## Sn<sub>7</sub>Zn<sub>2</sub>Ba<sub>3</sub> (Cmmm, #65)
r²SCAN results
resistivity times mean free path along worst axis: 48.5 ×10⁻¹⁶ Ω m²

## Sc3RuAl3Ge2 (P-62m)
r²SCAN results
quadrupole coupling size (Ru): 13.5 MHz
highest NQR line (Ru): 4.06 MHz
field gradient Vzz (Al): -3.17 ×10²¹ V/m²
field gradient's asymmetry (Al): 0.52
quadrupole coupling size (Al): 11.3 MHz
highest NQR line (Al): 3.22 MHz